First-principles data

r2SCAN meta-GGA predicts that Hf2ZnIn (110) [P4/mmm] (10.7 Å film) has a surface energy of 1.57 J m-2.
PET-OMAD-S (machine-learned potential) gives the (100) surface of Ca2Zn3 [Immm] (8.8 Å film) a surface energy of 0.78 J m-2.
r2SCAN+SOC gives VW4Si3 (101) [I4/mcm] (10.7 Å film) a surface energy of 2.52 J m-2.
r2SCAN meta-GGA gives Ti3Zn2Ga (100) [Cmmm] (4.0 Å film) a surface energy of 1.83 J m-2.
DFT-LDA predicts that the (11-20) surface of KIrF6 [R-3m] (3.8 Å film) (remark: doubtful: it includes the strain energy of another functional's geometry) has a surface energy of 0.19 J m-2.
HSE06 hybrid DFT gives PtAu (10-10) [P63/mmc] (12.1 Å film) (remark: doubtful: it includes the strain energy of another functional's geometry) a surface energy of 1.09 J m-2.
DFT-LDA gives Sr2Pd2Zn3 (010) [C2/m] (10.3 Å film) (remark: doubtful: it includes the strain energy of another functional's geometry) a surface energy of 1.28 J m-2.
DFT-LDA predicts that Na2TiTeO6 (11-20) [R-3] (8.1 Å film) (remark: doubtful: it includes the strain energy of another functional's geometry) has a surface energy of 1.35 J m-2.